DFT results

## GaAlAsSb [P3m1, No. 156], -1.2% equibiaxial strain in (0001)
r2SCAN results
E$_{strain}$: 3.622 meV/atom
mean in-plane stress σ$_{∥}$ (positive = tensile): -1.888 GPa

## Lu$_{2}$Si$_{2}$O$_{7}$ [C2/m, No. 12], -1.5% equibiaxial strain in (100)
PBEsol+D3(BJ) results
E$_{strain}$: 3.176 meV/atom
mean in-plane stress σ$_{∥}$ (positive = tensile): -2.777 GPa

## HfTe [I4$_{1}$md, No. 109], sheared by +4.5% between the [110] and [001] axes
r2SCAN+SOC results
E$_{strain}$: 7.668 meV/atom
shearing stress (τ): 2.348 GPa

## YScIn$_{2}$N$_{4}$ [C2/m, No. 12], -2.4% equibiaxial strain in (001)
r2SCAN+rVV10 results
E$_{strain}$: 17.53 meV/atom
mean in-plane stress σ$_{∥}$ (positive = tensile): -9.665 GPa